Simulation summary

Formula  Case  Theory  Remark  IR intensity per cell with the field normal to the surface [km/mol]
α-cristobalite SiO2(101) slab bearing 4.9 single silanols (≡Si-OH) per square nanometer of surface  band of the bend of OH bonded to Si (mixed with the antisymmetric Al-O stretch of OH bonded to Al; the lower in wavenumber of 2 such; one mode per cell) at the reacting site before the step Al-O-H* + Hf(NMe2)4 → Al-O-Hf(NMe2)3* + HNMe2 (earlier: AlMe3 monomer binds at O-H and loses Me as CH4, then H2O replaces the grafted group's Me with OH, releasing CH4 (twice)), 1.6 nm² per periodic cell  r2SCAN+rVV10  not checked against measurements; less sure, as it couples to atoms that were held  25
amorphous Al2O3 slab bearing 7.2 OH per square nanometer of surface  band of the bend of OH bonded to two Al (the highest in wavenumber of 3 such; 2 modes per cell) at the reacting site before the step O-H* + HfCl4 → O-HfCl3* + HCl, 1.1 nm² per periodic cell  rev-vdW-DF2  not checked against measurements; one small patch, and a learned potential made the glass; other bonds also changed, which the equation doesn't show  25
bare Ge(100), with buckled dimers (p(2×2))  band of the rock of CH3 bonded to N (mixed with the rock of CH3 bonded to C; the lower in wavenumber of 2 such; 4 modes per cell) at the reacting site after the step Hf(NEtMe)4 → Hf(NEtMe)3* + NEtMe*, 1.3 nm² cell  rev-vdW-DF2  not checked against measurements; the product may have lower forms  1.3
β-Si3N4(0001) with 6.0 NH2/nm² and 6.0 NH/nm²  band of the rock of CH3 bonded to N (mixed with the rock of CH3 bonded to C; the higher in wavenumber of 2 such; 2 modes per cell) at the reacting site before the step N-Hf(NH2)(NEtMe)2* + NH3 → N-Hf(NH2)2(NEtMe)* + HNEtMe (earlier: Hf(NEtMe)4 binds at N-H and loses NEtMe as HNEtMe, then NH3 replaces the grafted group's NEtMe with NH2, releasing HNEtMe), 1.5 nm² per periodic cell  DFT-PBEsol  not checked against measurements  11
hydroxylated m-HfO2(001) (7.6 μ-OH per nm²)  band of the antisymmetric Hf-O stretch of O bonded to three Hf (the 3rd highest in wavenumber of 3 such; one mode per cell) at the reacting site before the step O-H* + (O)2HfCl2* → (O)3HfCl* + HCl (earlier: HfCl4 binds at O-H and loses Cl as HCl, then the grafted group loses Cl as HCl to another O-H; one surface proton had also moved), 1.1 nm² per periodic cell  rev-vdW-DF2  not checked against measurements; less sure, as it couples to atoms that were held  0.3
clean (0001) surface of ruthenium  band of the symmetric C-H stretch of CH2 bonded to C and three Ru (one mode per cell) at the reacting site before the step Et* → CH2=CH2* + H* (earlier: Et is adsorbed alone), 1.0 nm² per periodic cell  r2SCAN+rVV10  not checked against measurements  4.9
otherwise H-passivated Si(001)-(2×1) surface  band of the umbrella of GeH3 bonded to Ge (one mode per cell) at the reacting site after the step GeH4(g) → GeH3* + H* (at the two atoms of one dimer (bare Si and bare Ge)), 2.4 nm² per periodic cell  rev-vdW-DF2  not checked against measurements; the product may have lower forms  110
bare GaN(10-10) surface with no adsorbates  band of the antisymmetric Ga-N stretch of N bonded to three Ga and Hf (mixed with the motion of the slab's own bonds; Ga-N stretch of N bonded to three Ga and Hf; the 2nd highest in wavenumber of 3 such; 2 modes per cell) at the reacting site after the step HfCl4 → HfCl3* + Cl*, 1.0 nm² per periodic cell  rev-vdW-DF2  not checked against measurements; the product may have lower forms  4.1
clean (111) surface of iridium  band of the bend of SiH bonded to Cl and two Ir (the higher in wavenumber of 2 such; one mode per cell) at the reacting site before the step SiH2Cl* → SiH2* + Cl* (earlier: SiH2Cl2 dissociates at its bond to Cl), 1.0 nm² per periodic cell  DFT-PBEsol  not checked against measurements; one H had left the Si atom beforehand, which the equation doesn't show  7.7
amorphous InGaZnO4 slab bearing 6.9 OH per square nanometer of surface  band of the Ga-O stretch of O bonded to Ga and Si (mixed with the Si-O stretch of O bonded to Ga and Si; symmetric Si-C stretch of CH3 bonded to Si; one mode per cell) at the reacting site after the step O-H* + SiMe3(NMe2) → O-SiMe3* + HNMe2, 1.2 nm² per periodic cell  r2SCAN+rVV10  not checked against measurements; one small patch, and a learned potential made the glass; the product may have lower forms  9.6